Computed values

K2Cd (space group P6/mmm)
functional: HSE06
bulk modulus: 6 GPa

chalcopyrite MgSiP2 (space group I-42d), -0.5% uniaxial strain along [100]
functional: r2SCAN
onset of strong absorption (10 per μm): 3.100 eV
reflectance at 589 nm: 27.19 %
refractive index at 589 nm: 3.179
extinction coefficient at 589 nm: 0.002
refractive index at 193 nm: 1.833
extinction coefficient at 193 nm: 2.473

HgSnBi2 (space group P4/mmm)
functional: rVV10
remark: doubtful: it relaxed to a cell whose proportions differ from the given one's by over 8%
density of states within about 0.2 eV of the Fermi level: 0.589 states/eV per atom
mean Fermi velocity: 7.740 10⁵ m/s

BiTlF6 (space group R-3)
functional: AM05
bulk modulus: 19 GPa